At the harmonic transition-state theory on optB88-vdW//rev-vdW-DF2 level, the reaction cyclo[CH(SiH3)CHCHCHCH]* → cyclo[CH(SiH2)CHCHCHCH]* + H* on Si/Ti-terminated C54-TiSi2(131) (axes a < b < c) (remark: the same calculation in rev-vdW-DF2 missed its lab check on barriers) shows a log10(k1/s⁻¹), forward step, T = 200 °C of 12.8, a log10(k1/s⁻¹), forward step, T = 300 °C of 12.9, a log10(k1/s⁻¹), forward step, T = 400 °C of 12.9 and a base-10 logarithm of the reactive sticking coefficient at 300 °C of 0.0.
According to harmonic transition-state theory on rev-vdW-DF2, the Hf(NH)Br2*-to-Hf(HBr)NBr* step over the Hf/N-terminated HfN(100) facet (remark: this method missed its lab check on barriers; the program warned about an electronic state; probably too high; only an estimate, as no saddle converged) has a log10(k1/s⁻¹), forward step, T = 200 °C of -19.4, a log10(k1/s⁻¹), forward step, T = 300 °C of -13.5, a log10(k1/s⁻¹), forward step, T = 400 °C of -9.4 and a log10 of the reverse rate constant in s⁻¹ at 300 °C of 10.8.
According to binary-encounter-Bethe (BEB) theory on Hartree-Fock orbitals with an ωB97M-V threshold, gaseous TeCl(OEt) (name: chloro(ethoxo)tellurium) (remark: not checked against measurements) has an electron-impact ionization rate constant (Maxwellian EEDF, Te = 2 eV) of 5.5e-16 m³/s, an electron-impact ionization rate constant (Maxwellian EEDF, Te = 3 eV) of 3.7e-15 m³/s, an electron-impact ionization rate constant (Maxwellian EEDF, Te = 5 eV) of 2.1e-14 m³/s and an electron-impact ionization rate constant (Maxwellian EEDF, Te = 10 eV) of 1e-13 m³/s.
According to r2SCAN-D4//ωB97X-D3(BJ), gaseous Nb(NMe2)2⁻ (triplet, anion of: bis(dimethylamido)niobium) has an Eel(quintet) − Eel(triplet) of 0.04 eV.
At the DFT-r2SCAN level, Cu2InY2 (space group P4/mbm, tetragonal) (relaxed using the r2SCAN functional) shows a product of bulk resistivity and electron mean free path for current along a, with constant mean free path of 17.0 ×10⁻¹⁶ Ω m², a ρ₀λ product along c (constant mean free path approximation) of 9.18 ×10⁻¹⁶ Ω m² and a product of bulk resistivity and electron mean free path ρ0λ (constant λ, conductivity averaged over directions) of 13.3 ×10⁻¹⁶ Ω m².
According to r2SCAN on HSE06 geometries, a phosphorus atom occupying an oxygen lattice site (PO) in MgO (space group Fm-3m, cubic) (charge +1, spin 1, about D3d symmetry, nucleus: O with 6 Mg at 2.09 to 2.12 Å, 3.04 Å from the atom with the most spin, mean of 6 alike) has a ¹⁷O NQCC of -0.74 MHz and an integrated spin magnetization in the atom's Voronoi volume of 0.018 electrons.
At the ωB97M-V//ωB97X-D3(BJ) level, the gas-phase dissociation ZnMe(OSiMe3)⁻ → Zn(OSiMe3) + CH3⁻ (remark: not checked against measurements; the ion is at best metastable) shows a dissociation energy (T = 0 K) of 3.18 eV.
According to r2SCAN+rVV10, the reaction Hf(OiPr)4 → C12H27HfO4* + H* (by C-H scission; Hf(OiPr)4 = tetraisopropoxohafnium) on bare W(110) (1.48 nm² cell) (remark: not checked against measurements) has an E(adsorbed products) − E(separated reactants) of -4.68 eV.